Computed values

Calculations on the (11-20) surface of K4ZnSb2 (space group R-3m) (14.8 Å film) with HSE12 yield a CBM depth below vacuum of 2.24 eV. Calculations on a 2D sheet of Pt3TeSe5 with HSE06 (remark: doubtful) yield a CBM depth below vacuum of 4.32 eV. Calculations on the (11-20) surface of In5NP2Sb2 (space group No. 160) (d_slab = 6.3 Å) with r2SCAN (remark: doubtful: the cells may differ in a second way, such as a distortion that only some of them made, so their differences needn't come from the stated change) yield a CBM depth below vacuum of 4.33 eV. With HISS+SOC, we obtain for the (1 1 0) surface of Bi2OSF2 (space group No. 26) (d_slab = 3.4 Å) a CBM depth below vacuum of 4.21 eV. Calculations on the (11-20) surface of IrBaGeO6 (space group No. 149) (d_slab = 5.1 Å) with r2SCAN (remark: not the ground state) yield a CBM depth below vacuum of 5.20 eV. With r2SCAN, we obtain for the (0 0 1) surface of ScBi3S6 (scandium bismuth sulfide) (space group No. 11) (d_slab = 11.0 Å) a CBM depth below vacuum of 3.65 eV. Calculations on the (010) surface of ZnInNO (space group Pmc21) (11.6 Å film) with HSE06 yield a CBM depth below vacuum of 4.97 eV. With HSE06, we obtain for the (1 0 0) surface of AgZn2GaS4 (silver zinc gallium sulfide) (space group No. 121) (d_slab = 5.5 Å) a CBM depth below vacuum of 4.07 eV. Calculations on the (0001) surface of SiGe (space group No. 187) (19.3 Å slab, dangling bonds saturated with H) with HSE06@PBE yield a CBM depth below vacuum of 3.46 eV. With r2SCAN+D3(BJ), we obtain for a 2D sheet of HfSeTe (space group No. 8) (1 monolayer) a CBM depth below vacuum of 4.76 eV. Calculations on the (11-20) surface of InHgPSe (space group No. 160) (d_slab = 6.3 Å) with WC yield a CBM depth below vacuum of 4.11 eV. With HSE06, we obtain for the (10-10) surface of TiMn2O6 (space group P-31m) (12.4 Å film) (remark: not the ground state) a CBM depth below vacuum of 5.18 eV.